compound  case  functional  remark  N 1s CLS (reference: N bound to 2 C and 1 Hf in gas-phase TEMAHf) [eV]
α-cristobalite SiO₂(101) surface with 4.9 single silanol groups per nm²  N atom (in C9H23HfN2O; bonded to 2 C and Hf; one of 2 alike) of the adsorbed product of the step O-Hf(NEtMe)3* + iPrOH → O-Hf(NEtMe)2(OiPr)* + HNEtMe (earlier: Hf(NEtMe)4 binds at O-H and loses NEtMe as HNEtMe), coverage 0.61 per nm²  HSE06 ΔSCF on r2SCAN+rVV10 geometries  not checked against measurements; the product may have lower forms  -0.11